DFT results

| Compound | System | Functional | Interatomic distance R(Nb-N) for the bond cleaved during the reaction [Å] | Mayer bond order of the Nb–N bond broken in the reaction | Interatomic distance R(H-N) for the bond cleaved during the reaction [Å] | Mayer bond order of the H–N bond broken in the reaction | r_Nb–N (bond formed during the reaction) [Å] | Nb-N MBO (bond formed on reaction) |
|---|---|---|---|---|---|---|---|---|
| the reactant complex of the gas-phase protolysis Nb((CH3)3CN)(N(CH3)2)3 + (CH3)3CNH2 → Nb((CH3)3CNH)((CH3)3CN)(N(CH3)2)2 + HN(CH3)2 | singlet | ωB97X-D3(BJ) | 2.03 | 0.80 | 1.02 | 0.93 | 2.45 | 0.30 |